- hexagonal V2InN in P6_3/mmc, using the Ti2InN cell parameters: DFT (LDA) DOS within ~0.2 eV of EF 0.941 states/eV per atom
- Hg4ZnSe5 in R-3m: DFT-PBEsol DOS within ~0.2 eV of EF 0.414 states/eV per atom
- tetragonal BaAuP in I-4m2, using the SrAuP cell parameters: DFT-PBEsol DOS within ~0.2 eV of EF 0.174 states/eV per atom, polycrystalline shear modulus in the Voigt-Reuss-Hill approximation 41.18 GPa, isotropic Young's modulus in the Voigt–Reuss–Hill (VRH) scheme 108.8 GPa, elastic constant C11 151.2 GPa, elastic constant C12 78.78 GPa, elastic constant C13 69.09 GPa
- tetragonal V4FeIr5 in P4/mmm: rMS-RPBEl DOS within ~0.2 eV of EF 1.076 states/eV per atom, electron spin polarization in an energy window around EF 0.34 %, maximum site-projected spin moment 2.804 μ_B
- cubic SrCaFePbO6 in F-43m: DFT (r2SCAN) DOS within ~0.2 eV of EF 0.111 states/eV per atom, electron spin polarization in an energy window around EF 87.53 %, maximum site-projected spin moment 3.427 μ_B
- Ag8Pd in P-3m1: LAK DOS within ~0.2 eV of EF 0.274 states/eV per atom
- orthorhombic Sn5Pb3Si2 in Imm2, (010) biaxial strain, ε = -4.5%: MVS DOS within ~0.2 eV of EF 0.146 states/eV per atom
- HfTi2Ga4 in Immm, at 4 GPa: DFT (r2SCAN) DOS within ~0.2 eV of EF 0.423 states/eV per atom
- tetragonal Nb3Si2 in P4/mbm, P = 10 GPa: DFT (LDA) (remark: doubtful: the average over energy may be far from the value at the Fermi level itself, and can even change the other way) DOS within ~0.2 eV of EF 0.688 states/eV per atom
- tetragonal HfZrIr2Co2In2 in P-4m2, (001) biaxial strain, ε = -2.4%: hybrid DFT (HSE06) DOS within ~0.2 eV of EF 0.251 states/eV per atom, electron spin polarization in an energy window around EF 85.43 %, maximum site-projected spin moment 1.620 μ_B
- rhombohedral Sn2Cd3Te5 in R-3m, using the Sn2Ge3Te5 cell parameters: DFT-PBEsol DOS within ~0.2 eV of EF 0.224 states/eV per atom
- ScAuIn5 in P4/mmm: hybrid DFT (HSE06) DOS within ~0.2 eV of EF 0.318 states/eV per atom
- monoclinic Y2NiZn in P2_1/m, +0.8% uniaxial deformation along [001]: DFT-PBEsol DOS within ~0.2 eV of EF 0.852 states/eV per atom, strain energy 0.084 meV/atom, uniaxial normal stress (compression negative) 0.203 GPa
- Ti5Ir in P4/mmm: BLYP DOS within ~0.2 eV of EF 1.272 states/eV per atom
- ZrV2Se4Te2 in P3m1: r2SCAN+rVV10 DOS within ~0.2 eV of EF 0.574 states/eV per atom, electron spin polarization in an energy window around EF 68.65 %, maximum site-projected spin moment 1.514 μ_B
- AlScPt2Ga2 in P-3m1, on the lattice of MgScPt2Ga2: SCAN DOS within ~0.2 eV of EF 0.385 states/eV per atom
- tetragonal Zr3Co2Cu in P4/mmm: vdW-DF-cx DOS within ~0.2 eV of EF 0.984 states/eV per atom
- orthorhombic Sc2PSe in Pmmn, +1.5% biaxial strain in (001), no Poisson relaxation: r2SCAN+SOC DOS within ~0.2 eV of EF 0.355 states/eV per atom
- tetragonal Ti2Ag5 in I4/mmm, -1.5% uniaxial deformation along [100]: DFT (r2SCAN) DOS within ~0.2 eV of EF 0.426 states/eV per atom, strain energy 1.256 meV/atom, uniaxial normal stress (compression negative) -1.557 GPa
- CaLaAuCd in F-43m, on the lattice of CaLaAuZn: DFT (r2SCAN) DOS within ~0.2 eV of EF 0.646 states/eV per atom, average Fermi velocity 4.651 10⁵ m/s, polycrystalline shear modulus in the Voigt-Reuss-Hill approximation 23.15 GPa, isotropic Young's modulus in the Voigt–Reuss–Hill (VRH) scheme 62.70 GPa, elastic constant C11 94.44 GPa, elastic constant C12 60.15 GPa
- InB3N3P in Amm2: DFT-PBEsol DOS within ~0.2 eV of EF 0.324 states/eV per atom
- orthorhombic ordered Sn0.3Ge0.4Si0.3 in Imm2, (001) biaxial strain, ε = +0.75%: DFT-PBEsol DOS within ~0.2 eV of EF 0.031 states/eV per atom, strain energy 0.863 meV/atom, average in-plane stress (tensile positive) 0.793 GPa
- monoclinic MnNi2 in Cm: DFT (r2SCAN) DOS within ~0.2 eV of EF 0.849 states/eV per atom, electron spin polarization in an energy window around EF -23.13 %, maximum site-projected spin moment 3.706 μ_B
- Ca2NdRuO6 in Fm-3m: DFT-PBEsol (remark: doubtful) DOS within ~0.2 eV of EF 0.717 states/eV per atom, electron spin polarization in an energy window around EF 60.07 %, maximum site-projected spin moment 2.190 μ_B